DFT results

| Formula | Symmetry | Functional | Calculated bandgap [eV] |
|---|---|---|---|
| Ga1 In5 Se6 | No. 8 | HSE06+D3(BJ) | 1.42 |